Sr2SeH2 (space group I4/mmm) / LDA (VWN) / electron effective mass: 0.38 electron masses
Na2In2SiGe3O12 (space group P1) / r²SCAN / electron effective mass: 0.36 electron masses
SrZn2O3 (space group Immm) / MS1 / electron effective mass: 0.28 electron masses
Na2AsF5 (space group I4mm) / LDA / electron effective mass: 1.00 electron masses
C5As4 (space group R3c) / r2SCAN+D3(BJ) (remark: doubtful) / electron effective mass: 3.00 electron masses
ZnIn2SiO6 (space group R-3) / r²SCAN / electron effective mass: 0.26 electron masses
MgZn3Se4 (space group P-43m) / r2SCAN-L / electron effective mass: 0.15 electron masses
PdGeS2Se (space group C2/m) / r2SCAN+rVV10 / electron effective mass: 0.40 electron masses
Sc2InAlN4 (space group R3m) / mTASK / electron effective mass: 0.50 electron masses
LiAgB2S4 (space group I-4) / LAK / electron effective mass: 0.47 electron masses
LiHfPtAl (space group F-43m) / r2SCAN+rVV10 / electron effective mass: 1.66 electron masses
SrGeSb2O8 (space group C2/m) / HSE06 / electron effective mass: 0.40 electron masses
Cs2Ag3H5 (space group C2/m) / r²SCAN (remark: doubtful) / electron effective mass: 1.00 electron masses
BaAl2Te4 (space group Cccm) / r²SCAN / electron effective mass: 0.34 electron masses
PbAl2ZrO6 (space group P-3m1) / PBEsol / electron effective mass: 1.41 electron masses
PtZnGe4N4 (space group P42/mcm) / r2SCAN+rVV10 (remark: doubtful: it relaxed to a cell whose proportions differ from the given one's by over 8%) / electron effective mass: 0.70 electron masses
NaMgBi (space group F-43m) / mTASK / electron effective mass: 0.10 electron masses
thallous nitrate (space group R3m) / PBEsol / electron effective mass: 1.68 electron masses
lithium aluminum disulfide (space group P-3m1) / r²SCAN / electron effective mass: 0.44 electron masses
Cu2InBTe4 (space group I-4) / r²SCAN (remark: doubtful) / electron effective mass: 0.40 electron masses
KMgTlF4 (space group I4mm) / rSCAN / electron effective mass: 0.60 electron masses
Rb2Pt (space group Fm-3m) / TASK / electron effective mass: 0.79 electron masses
Cs2Ag2ZnHgSe4 (space group C222) / r2SCAN+D3(BJ)-ATM / electron effective mass: 0.19 electron masses
Bi2Sb4O8Se (space group P-1) / PBEsol / electron effective mass: 0.57 electron masses